Crystal, Symmetry, System, observed, Theory, Remark, Result
orthorhombic lithium sulphate, Cmcm, -, -, HSE06 hybrid DFT, -, computed widest gap in the density of states around E_F 8.297 eV; computed energy gap between occupied and unoccupied states 8.297 eV
trigonal NaLiBe2As2, P-3m1, -, -, HSE06 hybrid DFT, -, computed widest gap in the density of states around E_F 1.997 eV; computed energy gap between occupied and unoccupied states 1.997 eV
ilmenite CdSnO3, R-3, "Cr substituting for Sn, 1 in 8", "undoped CdSnO3 (ilmenite, R-3): band gap 3.07 eV", DD-r2SCANH, doubtful, computed widest gap in the density of states around E_F 2.606 eV
monoclinic Sb2AsS2, C2/m, "substitutional platinum on the arsenic site, sublattice concentration 1/6", -, TASK, -, computed widest gap in the density of states around E_F 0.241 eV; computed energy gap between occupied and unoccupied states 0.000 eV
rhombohedral YSc4CuS8, R3m, "neutral missing scandium atom (6-fold site), calculated in a cell of 28 atoms", -, HSE06 hybrid DFT, -, computed widest gap in the density of states around E_F 2.039 eV; computed energy gap between occupied and unoccupied states 0.000 eV
CaMn2NAs, Cmcm, "neutral Ca vacancy, 30-atom cell", -, HSE06 hybrid DFT, -, computed widest gap in the density of states around E_F 1.281 eV; computed energy gap between occupied and unoccupied states 0.000 eV
rhombohedral Zn6S5Te, R3, "substitutional selenium on the sulfur site (site 3 of 3), sublattice concentration 1/20", -, HSE06 hybrid DFT, -, computed widest gap in the density of states around E_F 2.683 eV; computed energy gap between occupied and unoccupied states 2.683 eV
trigonal InAlN2, P3m1, "neutral aluminum-on-indium antisite, calculated in a cell of 36 atoms", "Al0.5In0.5N (alloy, wurtzite, P63mc): optical gap 2.56 eV (film, sputtered on sapphire, degenerate n-type 10^20-10^21 cm-3, Burstein-Moss shifted)", evGW0@r2SCAN, -, computed widest gap in the density of states around E_F 1.927 eV; computed energy gap between occupied and unoccupied states 1.927 eV
K2MnI5, I4mm, "neutral I vacancy (1-fold site), 32-atom cell", -, DFT (PBEsol), doubtful, computed widest gap in the density of states around E_F 0.315 eV
monoclinic digallium triselenide, -, "substitutional nickel on the gallium site (site 2 of 2), sublattice concentration 1/12", "undoped Ga2Se3 (β, Cc): band gap 1.98 eV (300 K, electrical)", r2SCANh, -, computed widest gap in the density of states around E_F 0.733 eV; computed energy gap between occupied and unoccupied states 0.638 eV; total spin magnetic moment of the cell 3 μB; maximum local spin moment 1.536 μB
monoclinic LuH2O2Cl, P21/m, "neutral missing lutetium atom, calculated in a cell of 24 atoms", -, HSE06 hybrid DFT, -, computed widest gap in the density of states around E_F 3.984 eV; computed energy gap between occupied and unoccupied states 1.318 eV; total spin magnetic moment of the cell 3 μB; maximum local spin moment 1.028 μB
trigonal MgCdZnSe3, P3m1, -, -, r2SCAN meta-GGA, -, computed widest gap in the density of states around E_F 1.569 eV; computed energy gap between occupied and unoccupied states 1.569 eV
Rb2LiInF6, Fm-3m, "Sr substituting for Rb, 1 in 8", -, DD-r2SCANH, "doubtful: the moment doesn't fit the electron count, so bands are partly filled on this k-mesh", computed widest gap in the density of states around E_F 9.082 eV; computed energy gap between occupied and unoccupied states 0.000 eV; total spin magnetic moment of the cell 0.750 μB; maximum local spin moment 0.035 μB
orthorhombic vanadium(II) selenide, Cmcm, "substitutional iron on the vanadium site, sublattice concentration 1/16", -, HSE06 hybrid DFT, -, computed widest gap in the density of states around E_F 2.264 eV; computed energy gap between occupied and unoccupied states 2.264 eV; total spin magnetic moment of the cell 1 μB; maximum local spin moment 3.585 μB
orthorhombic cadmium orthostannate, -, "substitutional selenium on the cadmium site, sublattice concentration 1/8", -, DD-RSH-CAM, -, computed widest gap in the density of states around E_F 1.806 eV
tetragonal Cs2SnCl2I2, I4/mmm, "neutral tin-on-iodine antisite, calculated in a cell of 35 atoms", "undoped Cs2SnCl2I2 (I4/mmm): optical gap 2.62 eV (powder, diffuse reflectance)", HSE06 hybrid DFT, -, computed widest gap in the density of states around E_F 1.375 eV; computed energy gap between occupied and unoccupied states 1.375 eV; total spin magnetic moment of the cell 3 μB; maximum local spin moment 0.911 μB
Na2AgSbBr6, R3, "neutral Ag vacancy, 40-atom cell", -, HSE06 hybrid DFT, -, computed widest gap in the density of states around E_F 2.572 eV; computed energy gap between occupied and unoccupied states 0.000 eV
orthorhombic Ba2Lu2O5, Ima2, "neutral missing barium atom, calculated in a cell of 36 atoms", -, DFT (PBEsol), -, computed widest gap in the density of states around E_F 2.809 eV; computed energy gap between occupied and unoccupied states 0.000 eV
monoclinic Cu3Ga3Se2Te4, C2, -, -, HISS, -, computed widest gap in the density of states around E_F 1.778 eV; computed energy gap between occupied and unoccupied states 1.778 eV
tetragonal MgHfN2, I41/amd, "substitutional calcium on the magnesium site, Ca doping level: 10%", -, r2SCANh, -, computed widest gap in the density of states around E_F 1.756 eV; computed energy gap between occupied and unoccupied states 1.756 eV
trigonal Ca2CdO3, P-3m1, "substitutional chlorine on the oxygen site (next to 3 Ca and 3 Cd), sublattice concentration 1/12", -, mTASK, "doubtful: the moment doesn't fit the electron count, so bands are partly filled on this k-mesh", computed widest gap in the density of states around E_F 2.931 eV; computed energy gap between occupied and unoccupied states 0.000 eV
triclinic GaAl7P4As4, P1, -, -, HSE06 hybrid DFT, -, computed widest gap in the density of states around E_F 2.091 eV; computed energy gap between occupied and unoccupied states 2.091 eV
lisiguangite (CuPtBiS3), -, "substitutional selenium on the sulfur site (next to 1 Cu and 2 Pt), sublattice concentration 1/24", -, r2SCAN+SOC, -, computed widest gap in the density of states around E_F 0.475 eV; computed energy gap between occupied and unoccupied states 0.475 eV
CsSiTe3, Cc, -, -, GW (G₀W₀@r2SCAN), -, computed widest gap in the density of states around E_F 2.518 eV; computed energy gap between occupied and unoccupied states 2.518 eV